DFT results

Zr3Ag in Pm-3n was studied in r2SCAN, where its N(E) within ~0.2 eV of E_F equals 1.224 states/eV per atom. ordered Sn0.4Si0.2Ge0.4 in R3m was studied in LDA, where its N(E) within ~0.2 eV of E_F equals 0.087 states/eV per atom. Within PBEsol, LuZrTi2P2 in I4mm (+0.75% biaxial strain in the (001) plane) is found to have a N(E) within ~0.2 eV of E_F of 0.746 states/eV per atom, an energy difference ΔE with respect to the unstrained lattice of 1.704 meV per atom and an average in-plane stress (tensile positive) of 2.120 GPa. Cu8Ga in I4/mmm was studied in r²SCAN+rVV10, where its N(E) within ~0.2 eV of E_F equals 0.312 states/eV per atom. Within r2SCAN, Zr4RuCu in Cmmm (under biaxial strain of +0.5% in the (100) plane) is found to have a N(E) within ~0.2 eV of E_F of 0.597 states/eV per atom, an energy difference ΔE with respect to the unstrained lattice of 0.555 meV per atom and an average in-plane stress (tensile positive) of 0.954 GPa. Within r²SCAN+rVV10, Co5IrNi3 in P31m is found to have a N(E) within ~0.2 eV of E_F of 0.849 states/eV per atom, a spin polarization near the Fermi level of -64.00 % and a max. atomic spin moment m_s of 1.954 μ_B. ordered TiGe0.5Si0.5 in Pmma was studied in HSE12+SOC, where its N(E) within ~0.2 eV of E_F equals 0.204 states/eV per atom. Within PBEsol, Hf2Se in P63/mmc is found to have a N(E) within ~0.2 eV of E_F of 0.395 states/eV per atom. MgFe2SiP in I4mm (fixed CdFe2SiP cell) was studied in r2SCAN, where its N(E) within ~0.2 eV of E_F equals 0.695 states/eV per atom. ordered Sn0.25Si0.75 in Cmcm (under biaxial strain of -1.5% in the (100) plane) was studied in WC, where its N(E) within ~0.2 eV of E_F equals 0.206 states/eV per atom. Within HSE06, ordered AgGa1.5Al1.5 in R32 is found to have a N(E) within ~0.2 eV of E_F of 0.356 states/eV per atom. Sn2TaSe4Te2 in C2/m (under biaxial strain of -0.5% in the (001) plane) was studied in LDA, where its N(E) within ~0.2 eV of E_F equals 0.428 states/eV per atom, its energy difference ΔE with respect to the unstrained lattice equals 0.236 meV per atom and its average in-plane stress (tensile positive) equals -0.306 GPa. Cr7Ge in Pm-3 (under biaxial strain of +1% in the (001) plane) was studied in HISS, where its N(E) within ~0.2 eV of E_F equals 0.476 states/eV per atom, its energy difference ΔE with respect to the unstrained lattice equals 4.532 meV per atom and its average in-plane stress (tensile positive) equals 6.354 GPa. Cr3PtN in Pm-3m was studied in HSE06 (remark: not the ground state; doubtful), where its N(E) within ~0.2 eV of E_F equals 0.534 states/eV per atom. Nb3TiRh2 in P4mm (fixed Hf3TiRh2 cell) was studied in r2SCAN, where its N(E) within ~0.2 eV of E_F equals 1.115 states/eV per atom. Within r2SCAN, ScLa2Y in P4/mmm is found to have a N(E) within ~0.2 eV of E_F of 1.200 states/eV per atom and a Fermi velocity averaged over the Fermi surface of 3.436 10⁵ m/s. Within AM05, NbRhNi in I4mm is found to have a N(E) within ~0.2 eV of E_F of 0.537 states/eV per atom and a Fermi velocity averaged over the Fermi surface of 3.497 10⁵ m/s. Within rev-vdW-DF2, TiNb2WN4 in Pmm2 is found to have a N(E) within ~0.2 eV of E_F of 0.205 states/eV per atom. Within PBEsol, NbV3C4 in Pm-3m is found to have a N(E) within ~0.2 eV of E_F of 0.538 states/eV per atom, an isotropic shear modulus μ (Hill approximation) of 223.8 GPa, a Hill-averaged Young's modulus of 544.5 GPa, an elastic stiffness constant C11 of 700.0 GPa, an elastic stiffness constant C12 of 129.7 GPa and an elastic stiffness constant C44 of 190.2 GPa. Within GAM, BaPdPt2O6 in Cmmm (on the lattice of SrPdPt2O6) is found to have a N(E) within ~0.2 eV of E_F of 0.291 states/eV per atom. Pt3Te2 in R32 was studied in HISS, where its N(E) within ~0.2 eV of E_F equals 0.244 states/eV per atom. TiSe in P63/mmc was studied in r2SCAN, where its N(E) within ~0.2 eV of E_F equals 0.647 states/eV per atom and its Fermi velocity averaged over the Fermi surface equals 2.493 10⁵ m/s. ZrTi2Pd in P4/mmm was studied in vdW-DF-C09, where its N(E) within ~0.2 eV of E_F equals 0.961 states/eV per atom and its Fermi velocity averaged over the Fermi surface equals 2.851 10⁵ m/s. ZrTaAlC in P63mc was studied in LDA, where its N(E) within ~0.2 eV of E_F equals 0.312 states/eV per atom.